DFT results

| Crystal | System | Functional | Remark | Core-level N 1s binding-energy shift (relative to N bonded to 2 C and Si in gaseous SiMe2(NMe2)2) [eV] |
|---|---|---|---|---|
| α-cristobalite SiO$_2$(101) surface with 4.9 single silanol groups per nm² | N atom (in C4H11NSi; bonded to 2 C and Si; accepting an H bond from O) of the adsorbed product of the step O-SiMe2(NMe2)* + H → O-SiMe(NMe2)(CH2)* + H2 (earlier: SiMe2(NMe2)2 binds at O-H and loses NMe2 as HNMe2), adsorbate coverage of 0.61 per nm² | PBEsol ΔSCF on r²SCAN+rVV10 geometries | not checked against measurements; the product may have lower forms | 0.90 |